First-principles data

- ordered WTiSi$_{1.5}$Ge$_{0.5}$ (Pm): r2SCAN e-ph coupling constant 0.438, electron mean free path (EMFP) at 300 K 5.729 nm